## 2H-MoS₂ (P63/mmc) substitutionally doped with tungsten to 7.7×10²⁰ cm⁻³ (4.17% of the molybdenum sites), bulk layered crystal, periodic array of neutral dopants, at the undoped r2SCAN+rVV10 lattice, no spin-orbit coupling
TASK on r2SCAN+rVV10 geometries results
remark: not checked against measurements
energy of the conduction valley at K relative to the valley between Γ and K (undoped host): -0.072 eV
change on doping in the energy of the conduction valley at K relative to the valley between Γ and K: -0.008 eV